According to PBE, Ir2NiPtSi4 in No. 6 has a density of states N(E) averaged over approximately E_F ± 0.4 eV of 0.212 states/eV per atom.
According to AM05, zirconium ruthenium phosphide (ZrRuP) in No. 157 has a density of states N(E) averaged over approximately E_F ± 0.4 eV of 0.536 states/eV per atom.